[r²SCAN molecular dynamics] initially bare Cu(110), then modified (added Br: 8.4 per nm²), recoil ejection of Br from the surface, kick along the outward normal to the Br atom, which has 5 Br-Cu bonds to the surface and lies 0.16 Å below the highest atom, 0.72 nm² cell at 0 K (remark: not checked against measurements): estimated outward kinetic energy of the ejected Br atom after a recoil of 3.331 eV = 0.20 eV, estimated outward kinetic energy of the ejected Br atom after a recoil of 4.234 eV = 1.15 eV
[r²SCAN molecular dynamics] initially adsorbate-free Mo(110) slab with Br added at an areal density of 10.7 nm⁻², recoil ejection of Br from the surface, bromine at the very top of the slab, attached through 1 Br–Mo bond, recoiling perpendicularly outward, 0 K, 0.84 nm² cell (remark: not checked against measurements; the fragment may still share charge with the slab where its flight was stopped): estimated outward kinetic energy of the ejected Br atom after a recoil of 2.502 eV = 0.09 eV